We ran r2SCAN meta-GGA on Mg23Gd6C [No. 225] and found that its formation energy is -0.11 eV/atom.
We ran r2SCAN+U on Ra2CrNpO6 [Fm-3m] and found that its energy above hull is 0.0 meV/atom and its density is 9.38 g/cm³.
When AlGa5Mn6 [No. 65] is calculated with r2SCAN meta-GGA, the electrons per atom (filled shells, Mn 3d) is 5.7, the band centre from the Fermi level (filled shells, Mn 3d) is -2.52 eV, the electrons per atom (filled shells, Ga 4s) is 1.1, the band centre from the Fermi level (filled shells, Ga 4s) is -7.23 eV, the electrons per atom (filled shells, Ga 4p) is 2.6 and the band centre from the Fermi level (filled shells, Ga 4p) is -3.81 eV.
When Ca3MgGa [Pm-3m] is calculated with r2SCAN meta-GGA, the unscreened plasma energy of free electrons is 3.22 eV, the lowest plasmon is 10.34 eV, the plasmonic quality −ε1/ε2 at 633 nm is 1.0, the sunlight absorbed by an opaque piece is 37 %, the daylight through a 10 nm film is 51 % and the mean interband ε2 from 800 to 2500 nm is 34.